At the HSE06 + spin-orbit coupling level, K₅AuP₂ (potassium gold phosphide) (P6₃/mmc) shows a undoped conductivity over relaxation time (a, 900 K) of 0.0072 ×10¹⁸ per Ω m s.